- c-boron nitride, interstitial Cl: r2SCAN Bader charge on Cl for defect charge state q = +1 -0.16 e, Bader charge on Cl for defect charge state q = 0 -0.23 e, Bader charge on Cl for defect charge state q = -1 -0.13 e
- 2H-MoSe2 in P63/mmc, interstitial Cl: r2SCAN+rVV10 Bader charge on Cl for defect charge state q = +1 -0.27 e, Bader charge on Cl for defect charge state q = -1 -0.55 e
- zincblende cadmium sulphide in F-43m, No. 216, Cl incorporated on the S sublattice: r2SCAN Bader charge on Cl for defect charge state q = +1 -0.66 e
- CuAu-I Ga0.5Al0.5As, interstitial Cl, an ordered alloy: r2SCAN Bader charge on Cl for defect charge state q = +1 -0.72 e, Bader charge on Cl for defect charge state q = -1 -0.96 e
- AlN (aluminum nitride), interstitial Cl: r2SCAN Bader charge on Cl for defect charge state q = +1 -0.34 e, Bader charge on Cl for defect charge state q = -1 -1.02 e
- bixbyite indium(III) oxide, interstitial Cl: r2SCAN Bader charge on Cl for defect charge state q = +3 0.73 e, Bader charge on Cl for defect charge state q = +1 0.12 e, Bader charge on Cl for defect charge state q = 0 -0.48 e, Bader charge on Cl for defect charge state q = -1 -0.63 e
- zincblende boron phosphide, Cl incorporated on the P sublattice: r2SCAN Bader charge on Cl for defect charge state q = +2 -0.54 e, Bader charge on Cl for defect charge state q = +1 -0.56 e, Bader charge on Cl for defect charge state q = 0 -0.56 e
- ZrO2 in Pca21, interstitial Cl: r2SCAN (remark: the guest may have taken a host atom's site; this charge state isn't settled) Bader charge on Cl for defect charge state q = +2 -0.66 e